Calculated properties

Within DFT-r2SCAN, La2Co2Al (C2/c, monoclinic) is found to have a volume per atom of 20.8 Å3/atom.